Computed values

formula & space group & system & method & remark & result \\
\hline
HfO2 & Pca21 & N on O's site next to Sc on Hf's site, charge +1, spin 1/2, on the O site with 3 Hf at a mean 2.10 Å, about C1 symmetry, nucleus: Sc with 6 O at 1.99 to 2.27 Å and 1 N at 2.08 Å, part of the defect, 2.08 Å from the atom with the most spin & HSE06 & transition-metal guests' couplings missed their lab check; the electron may be partly the host's own & ⁴⁵Sc principal hyperfine coupling constant (smallest in magnitude) -1.52 MHz; ⁴⁵Sc A-tensor principal component of intermediate magnitude -10.7 MHz; largest-magnitude principal value of the ⁴⁵Sc hyperfine tensor -12.6 MHz; core-polarisation contribution to A$_{iso}$(⁴⁵Sc) 0.35 MHz \\
α-cristobalite SiO2(101) with 4.9 single silanols per nm² & - & band of the Si-O stretch of OH bonded to Ru and Si (one mode per cell) at the reacting site after the step O-Ru(C5H5)* + HCOOH → O-Ru(O2CH)* + CpH (earlier: RuCp2 binds at O-H and loses Cp as CpH), 1.6 nm² cell & PBEsol & such values missed their lab check in r2SCAN+rVV10; the product may have lower forms; less sure, as it couples to atoms that were held & wave number (harmonic) 794 1/cm \\